Computed values

| crystal | space group | system | theory | remark | result |
|---|---|---|---|---|---|
| WSe₂ | - | recoiling W atom, 2H polytype, bonded to 6 Se, 150-atom cell at 0 K, at r2SCAN+rVV10's lattice, kicked about 3° off [10-10], 65° from pointing at a bonded neighbour, on a line that passes 1.5 Å from the W atom 2.9 Å ahead, one trajectory after a recoil of 29.7 eV | r2SCAN molecular dynamics | - | PKA displacement magnitude Δr(t = 9.12 fs) 0.50 Å; PKA displacement magnitude Δr(t = 13.35 fs) 0.73 Å; PKA displacement magnitude Δr(t = 20.03 fs) 1.06 Å; PKA displacement magnitude Δr(t = 29.56 fs) 1.50 Å; PKA displacement magnitude Δr(t = 44.22 fs) 2.04 Å; PKA displacement magnitude Δr(t = 65.75 fs) 2.43 Å |
| Sb₂Te₃ | - | recoiling Sb atom, tetradymite structure, bonded to 6 Te, 140-atom cell at 0 K, at r2SCAN+rVV10's lattice, kicked about 3° off the line of one of its bonds, towards that neighbour, 3° from pointing at a bonded neighbour, 54° from the c axis, on a line that passes 0.1 Å from the Te atom 3.0 Å ahead, one trajectory after a recoil of 14.3 eV | r2SCAN molecular dynamics | - | PKA displacement magnitude Δr(t = 78.21 fs) 1.18 Å; PKA displacement magnitude Δr(t = 115.29 fs) 0.99 Å; PKA displacement magnitude Δr(t = 172.8 fs) 0.64 Å; PKA displacement magnitude Δr(t = 255.3 fs) 0.14 Å; PKA displacement magnitude Δr(t = 382.8 fs) 0.09 Å; PKA displacement magnitude Δr(t = 577.8 fs) 1.08 Å |
| GaSb | F4̄3m | recoiling Sb atom, bonded to 4 Ga, 144-atom cell at 0 K, kicked along [-0.08 -1 -0.75], 33° from pointing at a bonded neighbour, on a line that passes 0.7 Å from the Sb atom 4.3 Å ahead, one trajectory after a recoil of 17.2 eV | r2SCAN molecular dynamics | - | PKA displacement magnitude Δr(t = 7.33 fs) 0.38 Å; PKA displacement magnitude Δr(t = 11.77 fs) 0.60 Å; PKA displacement magnitude Δr(t = 16.41 fs) 0.82 Å; PKA displacement magnitude Δr(t = 24.06 fs) 1.15 Å; PKA displacement magnitude Δr(t = 35.81 fs) 1.58 Å; PKA displacement magnitude Δr(t = 51.71 fs) 2.08 Å |
| BN | F4̄3m | recoiling B atom, bonded to 4 N, 184-atom cell at 0 K, kicked along [-1 1 0.2], 43° from pointing at a bonded neighbour, on a line that passes 0.3 Å from the B atom 2.5 Å ahead, one trajectory after a recoil of 117 eV | r2SCAN molecular dynamics | - | PKA displacement magnitude Δr(t = 23.14 fs) 3.91 Å; PKA displacement magnitude Δr(t = 33.89 fs) 3.95 Å; PKA displacement magnitude Δr(t = 51.09 fs) 4.70 Å; PKA displacement magnitude Δr(t = 77.07 fs) 4.99 Å; PKA displacement magnitude Δr(t = 114.93 fs) 3.45 Å; PKA displacement magnitude Δr(t = 171.02 fs) 2.86 Å |
| ZnGaInO₄ | - | recoiling O atom, layered, Ga/Zn-ordered structure, axes b < a < c, bonded to 1 Ga and 3 In, 182-atom cell at 0 K, kicked along [-1 0.49 -0.37], 60° from pointing at a bonded neighbour, on a line that passes 0.8 Å from the Zn atom 3.7 Å ahead, one trajectory after a recoil of 20.6 eV | r2SCAN molecular dynamics | may be off, as a trajectory didn't conserve energy well | PKA displacement magnitude Δr(t = 314.73 fs) 3.13 Å; PKA displacement magnitude Δr(t = 468.48 fs) 3.43 Å; PKA displacement magnitude Δr(t = 700.97 fs) 3.43 Å |